[HSE06 on r2SCAN geometries] amorphous GaZnO_x (Ga/Zn = 1/5), O atom (neighbours Zn at 1.95 Å (which has 4 O), Zn at 1.96 Å (3 O), Zn at 2.00 Å (3 O), Zn at 2.02 Å (4 O); 2.86 Å from the defect) at an O vacancy holding one H (charge 0; as H on metal; the missing O was bonded to 5 Zn; nearest metals Zn at 2.0 Å, Zn at 2.2 Å, Zn at 2.2 Å, Zn at 2.4 Å and Zn at 2.5 Å) (remark: not checked against measurements; a learned potential made the glass; it may ionize in a larger cell; this form is never the stable one in HSE06): isotropic ¹⁷O hyperfine constant a_iso = -89.0 MHz, smallest-magnitude principal value of the ¹⁷O hyperfine tensor = -83.0 MHz, intermediate-magnitude principal component of the oxygen-17 hyperfine interaction = -83.0 MHz, largest-magnitude ¹⁷O A-tensor principal component = -102 MHz
[r2SCAN] amorphous multicomponent oxide with In, Ga and Zn cations in a mole ratio of 1:3:2, O atom (neighbours Ga at 1.85 Å (which has 4 O), Ga at 1.90 Å (3 O), In at 2.16 Å (5 O), Zn at 2.40 Å (5 O); 3.81 Å from the defect) at an O vacancy holding one H (charge 0; as H on metal; the missing O was bonded to 2 Ga and 1 Zn; nearest metals Ga at 2.0 Å, Zn at 2.0 Å, Ga at 2.1 Å, Ga at 3.4 Å and Zn at 3.9 Å) (remark: not checked against measurements; a learned potential made the glass; this form is never the stable one in HSE06): isotropic ¹⁷O hyperfine constant a_iso = -61.0 MHz, smallest-magnitude principal value of the ¹⁷O hyperfine tensor = -51.1 MHz, intermediate-magnitude principal component of the oxygen-17 hyperfine interaction = -51.5 MHz, largest-magnitude ¹⁷O A-tensor principal component = -80.3 MHz